Calculations on the Zn-vacancy pair (Zn_Al–V_Al) in wurtzite aluminium nitride (charge 0, spin 1, about Cs symmetry, nucleus: Al with 4 N at 1.84 to 1.89 Å, 1.89 Å from the atom with the most spin, mean of 2 alike) with HSE06 (remark: the ground state is unsure; may be spin-contaminated; the isotropic part lacks core polarization) yield an isotropic hyperfine parameter a for ²⁷Al of -14.2 MHz and a ²⁷Al dipolar hyperfine coupling b (A_∥ = a_iso + 2b) of 0.62 MHz.